First-principles data

Within AM05, a tungsten dopant on a zirconium site in Zr2CSe in R-3m (1 out of 14) is found to have a density of states within about 0.4 eV of the Fermi energy of 0.350 states/eV per atom.
Within LDA, Mn in P4132 is found to have a density of states within about 0.4 eV of the Fermi energy of 1.417 states/eV per atom.
Zn substituting for Fe in bcc Fe in Im-3m (1 in 32) was studied in PBEsol, where its density of states within about 0.4 eV of the Fermi energy equals 0.936 states/eV per atom, its spin polarization P close to the Fermi level equals 29.50 %, its total spin magnetic moment of the cell equals 64.36 μB and its largest local spin magnetic moment μ_spin equals 2.176 μB.
Within PBE, a tantalum dopant on a titanium site in TiPtSi2 in Pmn21 (25% Ta substitution) is found to have a density of states within about 0.4 eV of the Fermi energy of 0.438 states/eV per atom.
Within PBE, TiNb in Pm-3m is found to have a density of states within about 0.4 eV of the Fermi energy of 1.825 states/eV per atom and a mixing energy relative to Nb and Ti in the Im-3m structure of 26.05 meV per atom.
Within LDA (VWN), a germanium dopant on an aluminum site (4-fold site) in RuCoAl4 in R-3m (25% Ge substitution) is found to have a density of states within about 0.4 eV of the Fermi energy of 0.518 states/eV per atom.
Within PBEsol, a neutral missing germanium atom in Heusler Ni2ZnGe (32 atoms per supercell) is found to have a density of states within about 0.4 eV of the Fermi energy of 0.544 states/eV per atom.
Within rev-vdW-DF2, a bismuth dopant on a titanium site in HfZrTiN3 in P3m1 (1 out of 4) is found to have a density of states within about 0.4 eV of the Fermi energy of 0.373 states/eV per atom.
Within PBE, a neutral In vacancy in Ag6ZnIn in P4/mmm (32-atom cell) is found to have a density of states within about 0.4 eV of the Fermi energy of 0.301 states/eV per atom.
A cobalt dopant on a ruthenium site in RuNiAl4 in R-3m (1 out of 4) was studied in PBEsol, where its density of states within about 0.4 eV of the Fermi energy equals 0.493 states/eV per atom.
Within rev-vdW-DF2, Cl substituting for Te (site 1 of 3) in Hf2ZrSe3Te3 in P3m1 (16.7% Cl) is found to have a density of states within about 0.4 eV of the Fermi energy of 0.280 states/eV per atom.
Within PBEsol, BaPd2NSb in P4mm is found to have a density of states within about 0.4 eV of the Fermi energy of 0.579 states/eV per atom.
Within PBE, a neutral Si interstitial in FeB-type TiSi in Pnma (32-atom cell) is found to have a density of states within about 0.4 eV of the Fermi energy of 0.473 states/eV per atom.
A bismuth dopant on a zirconium site (site 1 of 2) in HfZr3N4 in Pmmm (16.7% Bi substitution) was studied in PBE, where its density of states within about 0.4 eV of the Fermi energy equals 0.324 states/eV per atom.
Pt4Si3Ge in Pm was studied in r2SCAN+SOC, where its density of states within about 0.4 eV of the Fermi energy equals 0.239 states/eV per atom.
Within PBEsol, Si6C5Ge in P1 is found to have a density of states within about 0.4 eV of the Fermi energy of 0.081 states/eV per atom.